DFT results

| Crystal | Case | Theory | Remark | Atoms-in-molecules (AIM) Bader charge of Sr [e] | Summed ligand Bader charge [e] | Outward shift of the Sr atom [angstrom] | Minimum bond length of the Sr atom to the surface [angstrom] | Remaining back-bond count of the Sr atom to the surface |
|---|---|---|---|---|---|---|---|---|
| SrF2 (111) | top Sr atom (originally bonded to 7 F) carrying 2 CO, 1.29 nm² cell | r²SCAN+rVV10 | a state may be metastable | 1.72 | -0.02 | 0.58 | 2.42 | 7 |